DFT results

r2SCAN+rVV10 predicts that CuSr₂SbP (#36) has a nearest neighbours (Cu–P) of 2.25 Å, a nearest neighbours (Cu–Sb) of 2.57 Å and a nearest neighbours (Sr–P) of 3.03 Å.
r²SCAN gives Tl₂UO₁₀P₂ (#2) a nearest neighbours (P–O) of 1.52 Å, a nearest neighbours (U–O) of 1.77 Å and a nearest neighbours (Tl–O) of 2.21 Å.
r²SCAN predicts that In₃Ce (#221) has a nearest neighbours (Ce–In) of 3.32 Å.
r2SCAN+U gives TaNiLaSrO₆ (#8) a nearest neighbours (Ta–O) of 1.92 Å, a nearest neighbours (Ni–O) of 2.00 Å, a nearest neighbours (La–O) of 2.27 Å and a nearest neighbours (Sr–O) of 2.41 Å.